1. Sn₂Ni₃ (Pnma), r2SCAN structure, axes b < a < c: r²SCAN + spin-orbit coupling + Boltzmann transport with a constant mean free path (remark: not checked against measurements) transverse Lorentz-force magnetoresistance Δρ/ρ (mean over three axes, B × MFP = 100 T nm) 5.8 %, transverse Lorentz-force magnetoresistance Δρ/ρ (mean over three axes, B × MFP = 1000 T nm) 100 %, orbital LMR at B × MFP = 100 T nm (mean of three axes) 2.1 %, orbital LMR at B × MFP = 1000 T nm (mean of three axes) 30 %
2. NiSrGe₂ (Cmcm), r2SCAN structure, axes c < a < b: r²SCAN + Boltzmann transport with a constant mean free path (remark: not checked against measurements) transverse Lorentz-force magnetoresistance Δρ/ρ (mean over three axes, B × MFP = 100 T nm) 1.9 %, transverse Lorentz-force magnetoresistance Δρ/ρ (mean over three axes, B × MFP = 1000 T nm) 51 %, orbital LMR at B × MFP = 100 T nm (mean of three axes) 0.84 %, orbital LMR at B × MFP = 1000 T nm (mean of three axes) 17 %
3. Ta4AlC3 (P63/mmc), r2SCAN structure: PBEsol + Boltzmann transport with a constant mean free path (remark: not checked against measurements) transverse Lorentz-force magnetoresistance Δρ/ρ (mean over three axes, B × MFP = 100 T nm) 2.1 %, transverse Lorentz-force magnetoresistance Δρ/ρ (mean over three axes, B × MFP = 1000 T nm) 48 %, orbital LMR at B × MFP = 100 T nm (mean of three axes) 1.0 %, orbital LMR at B × MFP = 1000 T nm (mean of three axes) 16 %
4. MgZn2-type Au₂K, r2SCAN structure: HSE06 + Boltzmann transport with a constant mean free path (remark: not checked against measurements) transverse Lorentz-force magnetoresistance Δρ/ρ (mean over three axes, B × MFP = 100 T nm) 0.82 %, transverse Lorentz-force magnetoresistance Δρ/ρ (mean over three axes, B × MFP = 1000 T nm) 29 %, orbital LMR at B × MFP = 100 T nm (mean of three axes) 0.24 %, orbital LMR at B × MFP = 1000 T nm (mean of three axes) 7.5 %